Calculated properties

According to TM, In substituting for Sn in Ca4SnP (P4/mmm) (1 in 4) has a density of states within about 0.4 eV of the Fermi level of 0.395 states/eV per atom.

At the DFT-PBEsol level, a substitutional Sc impurity at the Ti site (Sc_Ti) in hafnium titanium silicide (HfTiSi) (P31m) (site fraction 1/9) shows a density of states within about 0.4 eV of the Fermi level of 0.732 states/eV per atom.

At the optPBE-vdW level, a neutral Te vacancy (site 1 of 2) in Ag2SnGeTe4 (Fmm2) (32-atom cell) shows a density of states within about 0.4 eV of the Fermi level of 0.174 states/eV per atom.

According to optB88-vdW, Hf substituting for V in VW2B2 (P4/mbm) (1 in 6) has a density of states within about 0.4 eV of the Fermi level of 0.457 states/eV per atom.